First-principles data

We ran r²SCAN on Ba2Pd3Sn (space group R-3m) and found that its reflectivity at 450 nm is 42 %, its reflectivity at 550 nm is 43 %, its reflectivity at 633 nm is 46 % and its reflectivity at 650 nm is 48 %.
When LaY2ScSb4 (space group P2/m) is calculated with r²SCAN+rVV10, the reflectivity at 450 nm is 41 %, the reflectivity at 550 nm is 40 %, the reflectivity at 633 nm is 40 % and the reflectivity at 650 nm is 41 %.